DFT results

crystal  system  method  remark  result
Cr + La system (two neutral atoms in free space)  lowest-energy state found, zero impact parameter, as a function of c.m. collision energy  scalar-relativistic LDA  not checked against measurements  distance of closest approach (at 1 eV) 1.664 Å; distance of closest approach (at 3 eV) 1.607 Å; distance of closest approach (at 10 eV) 1.478 Å; distance of closest approach (at 30 eV) 1.301 Å; distance of closest approach (at 100 eV) 1.065 Å; distance of closest approach (at 300 eV) 0.848 Å
N + Zn system (two neutral atoms in free space)  lowest-energy state found, zero impact parameter, as a function of c.m. collision energy  scalar-relativistic MP2  not checked against measurements  distance of closest approach (at 10 eV) 1.209 Å; distance of closest approach (at 30 eV) 0.998 Å; distance of closest approach (at 100 eV) 0.749 Å; distance of closest approach (at 300 eV) 0.552 Å; distance of closest approach (at 1000 eV) 0.3758 Å; distance of closest approach (at 3000 eV) 0.2321 Å
Ne + Cs system (two neutral atoms in free space)  lowest-energy state found, zero impact parameter, as a function of c.m. collision energy  scalar-relativistic LDA  not checked against measurements  distance of closest approach (at 1 eV) 2.204 Å; distance of closest approach (at 3 eV) 1.934 Å; distance of closest approach (at 10 eV) 1.605 Å; distance of closest approach (at 30 eV) 1.284 Å; distance of closest approach (at 100 eV) 0.983 Å; distance of closest approach (at 300 eV) 0.751 Å
Tc + Sb system (two neutral atoms in free space)  lowest-energy state found, zero impact parameter, as a function of c.m. collision energy  scalar-relativistic PBE0  not checked against measurements  distance of closest approach (at 1 eV) 1.981 Å; distance of closest approach (at 3 eV) 1.895 Å; distance of closest approach (at 10 eV) 1.724 Å; distance of closest approach (at 30 eV) 1.506 Å; distance of closest approach (at 100 eV) 1.220 Å; distance of closest approach (at 300 eV) 0.956 Å
H + Hg system (two neutral atoms in free space)  lowest-energy state found, zero impact parameter, as a function of c.m. collision energy  scalar-relativistic r2SCAN  not checked against measurements  distance of closest approach (at 1000 eV) 0.2278 Å; distance of closest approach (at 3000 eV) 0.1328 Å
an isolated pair of neutral He and Ge atoms  lowest electronic state found, head-on collision, by centre-of-mass energy  scalar-relativistic MP2  not checked against measurements  distance of closest approach (at 1000 eV) 0.2293 Å; distance of closest approach (at 3000 eV) 0.1299 Å
Sr + In system (two neutral atoms in free space)  lowest-energy state found, zero impact parameter, as a function of c.m. collision energy  scalar-relativistic r2SCAN  not checked against measurements  distance of closest approach (at 1000 eV) 0.688 Å; distance of closest approach (at 3000 eV) 0.4834 Å
an isolated pair of neutral Li and W atoms  lowest electronic state found, head-on collision, by centre-of-mass energy  scalar-relativistic PBE0  not checked against measurements  distance of closest approach (at 300 eV) 0.533 Å; distance of closest approach (at 1000 eV) 0.3486 Å; distance of closest approach (at 3000 eV) 0.219 Å
an isolated pair of neutral P and V atoms  lowest electronic state found, head-on collision, by centre-of-mass energy  scalar-relativistic ωB97M-V  not checked against measurements  distance of closest approach (at 1 eV) 1.631 Å; distance of closest approach (at 3 eV) 1.551 Å; distance of closest approach (at 10 eV) 1.387 Å; distance of closest approach (at 30 eV) 1.165 Å; distance of closest approach (at 100 eV) 0.916 Å; distance of closest approach (at 300 eV) 0.688 Å
B + Fe system (two neutral atoms in free space)  lowest-energy state found, zero impact parameter, as a function of c.m. collision energy  scalar-relativistic LDA  not checked against measurements  distance of closest approach (at 1 eV) 1.183 Å; distance of closest approach (at 3 eV) 1.132 Å; distance of closest approach (at 10 eV) 1.018 Å; distance of closest approach (at 30 eV) 0.864 Å; distance of closest approach (at 100 eV) 0.670 Å; distance of closest approach (at 300 eV) 0.4933 Å
B + Ba system (two neutral atoms in free space)  lowest-energy state found, zero impact parameter, as a function of c.m. collision energy  scalar-relativistic r2SCAN  not checked against measurements  distance of closest approach (at 1 eV) 1.778 Å; distance of closest approach (at 3 eV) 1.647 Å; distance of closest approach (at 10 eV) 1.419 Å; distance of closest approach (at 30 eV) 1.172 Å; distance of closest approach (at 100 eV) 0.884 Å; distance of closest approach (at 300 eV) 0.634 Å
Tc + Pb system (two neutral atoms in free space)  lowest-energy state found, zero impact parameter, as a function of c.m. collision energy  scalar-relativistic r2SCAN  not checked against measurements; r2SCAN's free Tc atom has a configuration that isn't the lowest in CCSD(T); lacks spin-orbit coupling, which matters here  distance of closest approach (at 1 eV) 2.045 Å; distance of closest approach (at 3 eV) 1.959 Å; distance of closest approach (at 10 eV) 1.784 Å; distance of closest approach (at 30 eV) 1.552 Å; distance of closest approach (at 100 eV) 1.258 Å